Calculated properties

crystal & space group & system & theory & remark & change in relaxed work of separation per P atom (bulk-to-surface segregation energy, negative if embrittling) [eV] & relative shift of the relaxed separation work from the pure-crystal value [%] \\
\hline
iron (Fe) & Im$\bar{3}$m & brittle cleavage along a (100) sheet of P solutes occupying Fe lattice sites, 3.22 P per nm² or 1 per 4 primitive cells of the plane, neutral cell, cut between atomic planes 1.39 Å apart & RPBE on rescaled PBEsol geometries & the same calculation in PBEsol missed its lab check & -1.05 & -11.7 \\